Calculated properties

Crystal; Space group; Functional; Atomic volume [Å³ per atom]
Rb3AcTh2Te6; C2/m; r2SCAN+rVV10; 39.2
SrLaTi2O6; I-42m; r2SCAN+U; 12.1
MnVS3; P21/m; r2SCAN meta-GGA; 17.6
Hg3SnS2F6; P-3m1, #164; r2SCAN meta-GGA; 18.6